First-principles data

Task: estimate the r2SCAN + Landauer transport result for interstitial S at the asymmetric 52.2° grain boundary (3 -4 0)/(2 -11 10) (Σ75) in bcc Mo (site ranked 49 of 93 from the most stable by a learned potential, 0.67 solute atoms per nm²) (remark: this method missed its lab check on pure metals' clean boundaries).
Answer: RA_doped − RA_clean 0.048 fΩ m², Sharvin-corrected specific resistance 0.992 fΩ m², mean electron reflection probability for incidence from the (3 -4 0) grain 54.2 %, mean electron reflection probability for incidence from the (2 -11 10) grain 53.5 % and Landauer conductance per unit cross-sectional area 0.5430 ×10¹⁵ S/m²

Task: estimate the LAK + Landauer transport result for W substituting for Cu at the (211) twin boundary of θ-CuAl2 (solute coverage of 1.36 nm⁻²) (remark: the same calculation in r2SCAN missed its lab check on pure metals' clean boundaries; may include another fault beside the boundary; may not be converged).
Answer: RA_doped − RA_clean 0.134 fΩ m², Sharvin-corrected specific resistance 1.08 fΩ m², R̄ 50.2 % and Landauer conductance per unit cross-sectional area 0.4643 ×10¹⁵ S/m²

Q: What does PBEsol+SOC + Landauer transport give for Mg at the Σ9 (221)[1-10] symmetric tilt grain boundary in fcc Ir (substitutional (Ir replaced), solute loading 4.51 atoms per nm²) (remark: the same calculation in r2SCAN missed its lab check on pure metals' clean boundaries; may not be converged)?
A: The RA_doped − RA_clean is 0.299 fΩ m², the Sharvin-corrected specific resistance is 0.971 fΩ m², the R̄ is 64.5 % and the Landauer conductance per unit cross-sectional area is 0.6646 ×10¹⁵ S/m².

Task: estimate the PBEsol + Landauer transport result for Ta substituting for Ti at the (113) twin boundary in C54 TiSi2 (1.4 solute atoms per nm², with a the shortest axis and c the longest) (remark: the same calculation in r2SCAN missed its lab check on pure metals' clean boundaries; the solute hardly binds there; the solute's site lies off the boundary plane; may not be converged).
Answer: RA_doped − RA_clean 0.090 fΩ m², Sharvin-corrected specific resistance 1.75 fΩ m², R̄ 51.2 % and Landauer conductance per unit cross-sectional area 0.2929 ×10¹⁵ S/m²

Task: estimate the r2SCAN + Landauer transport result for Mg at the Σ3 (111)[1-10] symmetric tilt grain boundary (coherent twin) in fcc Cu (substituting for Cu, 1.51 solute atoms per nm²) (remark: this method missed its lab check on pure metals' clean boundaries; the solute hardly binds there; the solute's site lies off the boundary plane; may not be converged).
Answer: RA_doped − RA_clean 0.006 fΩ m², Sharvin-corrected specific resistance 0.0311 fΩ m², R̄ 3.35 % and Landauer conductance per unit cross-sectional area 1.078 ×10¹⁵ S/m²

Task: estimate the PBEsol+SOC + Landauer transport result for Si at the Σ17 [001] (530) STGB in W (bcc) (interstitial, 1.14 solute atoms/nm²) (remark: the same calculation in r2SCAN missed its lab check on pure metals' clean boundaries; may not be converged).
Answer: RA_doped − RA_clean -0.030 fΩ m², Sharvin-corrected specific resistance 1.59 fΩ m², R̄ 55.5 % and Landauer conductance per unit cross-sectional area 0.3479 ×10¹⁵ S/m²

Task: estimate the LAK + Landauer transport result for W on the Si site at the (011) twin boundary in MnP-type NiSi (solute coverage of 1.51 nm⁻²) (remark: the same calculation in r2SCAN missed its lab check on pure metals' clean boundaries; the solute changed the boundary's structure; may not be converged).
Answer: RA_doped − RA_clean 0.14 fΩ m², Sharvin-corrected specific resistance 2.03 fΩ m², R̄ 53.2 % and Landauer conductance per unit cross-sectional area 0.2621 ×10¹⁵ S/m²

Q: What does PBEsol + Landauer transport give for Mg at the (10-13)[1-210] symmetric tilt grain boundary in hcp Ru (substituting for Ru, 2.25 solute atoms per nm²) (remark: the same calculation in r2SCAN missed its lab check on pure metals' clean boundaries; may not be converged)?
A: The RA_doped − RA_clean is 0.189 fΩ m², the Sharvin-corrected specific resistance is 0.509 fΩ m², the R̄ is 47.1 % and the Landauer conductance per unit cross-sectional area is 0.9245 ×10¹⁵ S/m².

Task: estimate the r2SCAN + Landauer transport result for Co at the Σ3 (111)[1-10] symmetric tilt grain boundary (coherent twin) in fcc Rh (substituting for Rh, 1.33 solute atoms per nm²) (remark: this method missed its lab check on pure metals' clean boundaries; what a magnetic solute adds depends strongly on the functional; may not be converged).
Answer: RA_doped − RA_clean 0.0534 fΩ m², Sharvin-corrected specific resistance 0.127 fΩ m², R̄ 21.9 % and Landauer conductance per unit cross-sectional area 1.726 ×10¹⁵ S/m²

Task: estimate the PBEsol + Landauer transport result for Ti substituting for Ni at the Σ5 (210)[001] symmetric tilt grain boundary in CsCl-type NiAl (1.36 solute atoms per nm²) (remark: the same calculation in r2SCAN missed its lab check on pure metals' clean boundaries; may not be converged).
Answer: RA_doped − RA_clean 0.336 fΩ m², Sharvin-corrected specific resistance 1.12 fΩ m², R̄ 53.4 % and Landauer conductance per unit cross-sectional area 0.4770 ×10¹⁵ S/m²

Task: estimate the PBEsol + Landauer transport result for Mn substituting for Si at the Σ9 (221)[1-10] symmetric tilt grain boundary in fluorite CoSi2 (2.36 solute atoms per nm²) (remark: the same calculation in r2SCAN missed its lab check on pure metals' clean boundaries; what a magnetic solute adds depends strongly on the functional; may not be converged).
Answer: RA_doped − RA_clean 0.84 fΩ m², Sharvin-corrected specific resistance 2.74 fΩ m², R̄ 69.2 % and Landauer conductance per unit cross-sectional area 0.2527 ×10¹⁵ S/m²

Task: estimate the LAK + Landauer transport result for Ti on the Al site at the Σ3 (112)[1-10] symmetric tilt GB in L1_2 Al3Sc (solute coverage of 0.61 nm⁻²) (remark: the same calculation in r2SCAN missed its lab check on pure metals' clean boundaries; may not be converged).
Answer: RA_doped − RA_clean -0.040 fΩ m², Sharvin-corrected specific resistance 1.74 fΩ m², R̄ 49.3 % and Landauer conductance per unit cross-sectional area 0.2843 ×10¹⁵ S/m²